Compound  Symmetry  Method  Magnetic moment [μB/atom]
rutile VO2  P42/mnm, tetragonal  PBEsol  0.3